Simulation summary

Cu2Sb-type MnAlGe (P4/nmm) by PBEsol => cell length a 3.849 angstrom, lattice parameter c 5.822 angstrom; vs measured: a = 3.914, c = 5.933 Å (Cu2Sb type)
BaNb5O8 (#83), neutral Nb_i defect, 28-atom cell, μi = μi(pure element) by r²SCAN => energy of formation 7.69 eV